Calculated properties

Q: What does PBEsol give for the (110) surface of CoNi2B (Cmcm) (10.3 Å film)?
A: The average nearest-neighbour interatomic distance is 1.983 Å, the vertical distance between the film's topmost and bottommost nuclei is 9.435 Å and the minimum nearest-neighbour distance is 1.896 Å.

Task: estimate the r2SCAN result for the (001) surface of TaNb11 (Immm) (4.9 Å film).
Answer: average nearest-neighbour interatomic distance 2.738 Å, vertical distance between the film's topmost and bottommost nuclei 2.901 Å and minimum nearest-neighbour distance 2.735 Å

Task: estimate the HSE06 result for Y4N2S2Se (010) (C2/m, No. 12) (3.8 Å film).
Answer: average nearest-neighbour interatomic distance 2.296 Å, vertical distance between the film's topmost and bottommost nuclei 4.329 Å and minimum nearest-neighbour distance 2.109 Å

Task: estimate the r2SCAN result for La2Pd6Al (0001) (R-3m, No. 166) (11.6 Å film).
Answer: average nearest-neighbour interatomic distance 2.583 Å, vertical distance between the film's topmost and bottommost nuclei 9.298 Å and minimum nearest-neighbour distance 2.456 Å

Q: What does r2SCAN give for Cs2NaTiF6 (110) (Fm-3m, No. 225) (9.3 Å film)?
A: The average nearest-neighbour interatomic distance is 2.198 Å, the vertical distance between the film's topmost and bottommost nuclei is 8.606 Å and the minimum nearest-neighbour distance is 1.892 Å.

Task: estimate the r2SCAN result for the (010) surface of Sn2Te5 (C2/m) (4.3 Å film).
Answer: average nearest-neighbour interatomic distance 2.777 Å, vertical distance between the film's topmost and bottommost nuclei 2.658 Å and minimum nearest-neighbour distance 2.740 Å

Task: estimate the PBEsol result for the (110) surface of Sc4CoCu3 (P4/mmm) (4.5 Å film).
Answer: average nearest-neighbour interatomic distance 2.500 Å, vertical distance between the film's topmost and bottommost nuclei 2.404 Å and minimum nearest-neighbour distance 2.415 Å

Q: What does r2SCAN give for the (100) surface of Hf2NbCN2 (I4mm) (9.5 Å film)?
A: The average nearest-neighbour interatomic distance is 2.157 Å, the vertical distance between the film's topmost and bottommost nuclei is 8.012 Å and the minimum nearest-neighbour distance is 2.016 Å.

Q: What does PBEsol give for the (110) surface of ErPd2In (Fm-3m) (9.4 Å film)?
A: The average nearest-neighbour interatomic distance is 2.794 Å, the vertical distance between the film's topmost and bottommost nuclei is 7.681 Å and the minimum nearest-neighbour distance is 2.779 Å.

Q: What does r2SCAN give for BaMgCu (100) (P4/nmm, No. 129) (10.8 Å film)?
A: The average nearest-neighbour interatomic distance is 2.880 Å, the vertical distance between the film's topmost and bottommost nuclei is 8.706 Å and the minimum nearest-neighbour distance is 2.607 Å.

Task: estimate the r2SCAN result for the (11-20) surface of Sc5C (R-3m) (4.9 Å film).
Answer: average nearest-neighbour interatomic distance 2.591 Å, vertical distance between the film's topmost and bottommost nuclei 3.201 Å and minimum nearest-neighbour distance 2.142 Å

Task: estimate the r2SCAN result for Ti6In2O (111) (Fm-3m, No. 225) (19.1 Å film).
Answer: average nearest-neighbour interatomic distance 2.314 Å, vertical distance between the film's topmost and bottommost nuclei 17.47 Å and minimum nearest-neighbour distance 2.084 Å

Task: estimate the r2SCAN result for Rh6Zn5B (010) (Immm, No. 71) (8.9 Å film).
Answer: average nearest-neighbour interatomic distance 2.382 Å, vertical distance between the film's topmost and bottommost nuclei 8.587 Å and minimum nearest-neighbour distance 2.090 Å

Q: What does HSE06 give for the (100) surface of BaAl2Te4 (P4/nbm) (8.4 Å film)?
A: The average nearest-neighbour interatomic distance is 2.754 Å, the vertical distance between the film's topmost and bottommost nuclei is 7.294 Å and the minimum nearest-neighbour distance is 2.613 Å.

Q: What does r2SCAN give for ScAu2Si (001) (Cmcm, No. 63) (10.4 Å film)?
A: The average nearest-neighbour interatomic distance is 2.541 Å, the vertical distance between the film's topmost and bottommost nuclei is 9.300 Å and the minimum nearest-neighbour distance is 2.355 Å.

Q: What does PBEsol give for a (110) film of Cs2TcBr6 (about 11 Å thick (on the ordered crystal's own axes), with I for the outermost Br)?
A: The average nearest-neighbour interatomic distance is 2.775 Å, the thickness d from the bottommost to the topmost atom is 11.36 Å and the separation between a replacement atom and the closest atom in the rest of the thin film is 2.663 Å.